First-principles data

Calculations on tetragonal Au4InSi3Sr2 (P-4m2, No. 115) with PBEsol yield a DOS within ~0.4 eV of EF of 0.384 states/eV per atom.

With LDA, we obtain for hexagonal GeN2Sc3 (P63/mmc, No. 194) a DOS within ~0.4 eV of EF of 0.228 states/eV per atom.

Calculations on CaMg11Pd (P-1) with GAM yield a DOS within ~0.4 eV of EF of 0.492 states/eV per atom.

With r²SCAN, we obtain for Co5Pt2Pd (I4/mmm) a DOS within ~0.4 eV of EF of 0.831 states/eV per atom, a spin polarization P close to the Fermi level of -70.69 % and a maximum site-projected spin moment of 2.170 μ_B.

With MS1, we obtain for tetragonal AlAs3In3P (P4/mmm, No. 123) a DOS within ~0.4 eV of EF of 0.431 states/eV per atom.

Calculations on a substitutional Pb impurity at the Ta site (PbTa) in trigonal Si2Ta (P3212, No. 153) (1-in-9 replacement) with HISS yield a DOS within ~0.4 eV of EF of 0.235 states/eV per atom.

Calculations on a substitutional Li impurity at the Cu site (LiCu) in tetragonal B2CuRh5Sc2 (P4/mbm, No. 127) (1-in-4 replacement) with PBEsol yield a DOS within ~0.4 eV of EF of 0.462 states/eV per atom.

With HSE06, we obtain for the neutral Os vacancy (VOs) in hexagonal GeOsSc (P-62m, No. 189) (27-site supercell) a DOS within ~0.4 eV of EF of 0.245 states/eV per atom.

Calculations on a substitutional Sr impurity at the Ca site (SrCa) in rhombohedral Ca2PtRh3 (R-3m, No. 166) (1-in-8 replacement) with SCAN yield a DOS within ~0.4 eV of EF of 0.781 states/eV per atom.

With r²SCAN, we obtain for the neutral Ti vacancy (VTi) (site 2 of 5) in orthorhombic C2HfN2Ti7 (Pmm2, No. 25) (36-site supercell) a DOS within ~0.4 eV of EF of 0.609 states/eV per atom.

Calculations on a neutral Ni self-interstitial (Ni_i) in orthorhombic Ni3RuSi8 (Fmmm, No. 69) (24-site supercell) with optB88-vdW yield a DOS within ~0.4 eV of EF of 0.237 states/eV per atom.

Calculations on a neutral Te-on-Ta antisite (6-fold site) in TaWS3Te (P1) (24-atom cell) with HISS yield a DOS within ~0.4 eV of EF of 0.265 states/eV per atom.

With optB88-vdW, we obtain for trigonal CMo2 (P-31m, No. 162) a DOS within ~0.4 eV of EF of 0.696 states/eV per atom.

Calculations on 2H-TaS2 (P63/mmc) with optB88-vdW yield a DOS within ~0.4 eV of EF of 0.646 states/eV per atom.

Calculations on orthorhombic Au3Pt (Pmmm, No. 47) with HSE06 yield a DOS within ~0.4 eV of EF of 0.285 states/eV per atom.

Calculations on the neutral Pd vacancy (VPd) (next to 1 Al, 2 In and 9 Pd) in triclinic Al2InPd8 (P-1, No. 2) (33-site supercell) with r²SCAN yield a DOS within ~0.4 eV of EF of 0.381 states/eV per atom.

Calculations on the neutral La vacancy (VLa) in trigonal Al2BaGe2La (P-3m1, No. 164) (54-site supercell) with OFR2 yield a DOS within ~0.4 eV of EF of 0.462 states/eV per atom.

Calculations on a substitutional Ti impurity at the Ta site (TiTa) in tetragonal SiTa2 (I4/mcm, No. 140) (1-in-16 replacement) with optB88-vdW yield a DOS within ~0.4 eV of EF of 0.606 states/eV per atom.

Calculations on a substitutional Fe impurity at the In site (FeIn) in damiaoite (In2Pt) (1-in-16 replacement) with HSE06 yield a DOS within ~0.4 eV of EF of 0.384 states/eV per atom, a spin polarization P close to the Fermi level of -11.73 % and a maximum site-projected spin moment of 3.709 μ_B.

Calculations on a neutral Ge antisite on the Ir site (GeIr) (site 2 of 3) in tetragonal GeIr4Si3Y2 (P-4m2, No. 115) (30-site supercell) with HSE06 yield a DOS within ~0.4 eV of EF of 0.366 states/eV per atom.

With HSEsol, we obtain for a neutral Te-on-Ag antisite (6-fold site) in Pt3Ag3Te8 (R-3m) (28-atom cell) a DOS within ~0.4 eV of EF of 0.358 states/eV per atom.

With r²SCAN+rVV10, we obtain for Pt2CuAl (P4/mmm) a DOS within ~0.4 eV of EF of 0.208 states/eV per atom.

With r²SCAN, we obtain for the neutral Ti vacancy (VTi) in tetragonal MnRh2Ti (P4/mmm, No. 123) (32-site supercell) a DOS within ~0.4 eV of EF of 0.380 states/eV per atom, a spin polarization P close to the Fermi level of 32.84 %, a net spin magnetization integrated over the cell of 38.26 μ_B and a maximum site-projected spin moment of 4.157 μ_B.

Calculations on a neutral Al vacancy in BiRu2AlO6 (R3) (40-atom cell) with HSE06 yield a DOS within ~0.4 eV of EF of 0.062 states/eV per atom, a spin polarization P close to the Fermi level of -98.05 %, a net spin magnetization integrated over the cell of 11 μ_B and a maximum site-projected spin moment of 1.277 μ_B.